First-principles data

Task: estimate the DFT-PBEsol result for a 5-atom Cu cluster on θ-TaN(0001) with a full layer of NH in the sites of the next N (most stable isomer lying flat on the surface) (remark: an idealized termination; the flat form isn't level).
Answer: d_min(H_surf) 1.95 Å, net Bader charge of the cluster 1.10 e and adhesion energy of the cluster to the support, without cluster relaxation energy (positive = attractive) 2.72 eV